Task: estimate the transition-state theory on r2SCAN+rVV10 (no better than guessing on published processes) result for the initial uptake of tricarbonyl(trimethylenemethane)ruthenium with no inhibitor on amorphous Si3N4 bearing 4.3 NH2 and 4.3 NH nm⁻² compared with amorphous SiO2 bearing 4.1 OH nm⁻² (p_precursor = 10 Pa) (remark: this method missed its lab check on sticking probabilities; first steps on ideal surfaces, not a film's selectivity; one patch of a glass that a learned potential made; the limits are for a further step that takes 1 s or no time; the reference surface relaxed to a lower form; the slab has a lower form; this approach missed its lab check on selectivity).
Answer: lower-bound log₁₀ uptake-rate ratio, Si3N4/SiO2, at 150 °C -6.2, lower-bound log₁₀ uptake-rate ratio, Si3N4/SiO2, at 250 °C -6.6, lower-bound log₁₀ uptake-rate ratio, Si3N4/SiO2, at 350 °C -5.3, log10 of the Si3N4/SiO2 uptake rate ratio, upper limit, at 150 °C -2.2, log10 of the Si3N4/SiO2 uptake rate ratio, upper limit, at 250 °C 0.0 and log10 of the Si3N4/SiO2 uptake rate ratio, upper limit, at 350 °C 2.2